[r2SCAN ΔSCF] rhombohedral perovskite LaAlO3, Sr_La-Si_Al, charge 0, atom: Sr with 12 O at 2.58 to 2.86 Å and 2 Al at 3.26 Å, part of the defect (remark: such values missed their lab check, which had only other elements): core-level Sr 3d binding-energy shift (relative to Sr on La's site at charge -1) = 0.09 eV, initial-state part of the Sr 3d shift (relative to Sr on La's site at charge -1) = 0.08 eV, final-state (screening) part of the Sr 3d shift (relative to Sr on La's site at charge -1) = 0.01 eV
[PBEsol ΔSCF on r2SCAN geometries] antiferrodistortive SrTiO3, point defect Au_Ti, charge -1, atom: Sr with 12 O at 2.59 to 3.16 Å, 3.4 Å from the defect (remark: such values missed their lab check, which had only other elements): core-level Sr 3d binding-energy shift (relative to the perfect crystal) = 0.09 eV